Calculated properties

NaCdAsO$_4$ (I$\bar{4}$)
functional: RPA@r2SCAN
remark: doubtful: it includes the strain energy of another functional's geometry
formation energy: -1.59 eV per atom